Computed values

DFT-HSE06 predicts that a missing gallium atom (v_Ga) in wurtzite gallium nitride (charge -1, spin 1, about Cs symmetry, nucleus: Ga with 4 N at 1.87 to 2.01 Å, 4.68 Å from the atom with the most spin) (remark: the isotropic part lacks core polarization) has an isotropic ⁶⁹Ga hyperfine coupling a of -5.81 MHz and an axial ⁶⁹Ga hyperfine coupling b (A∥ = a + 2b) of 0.45 MHz.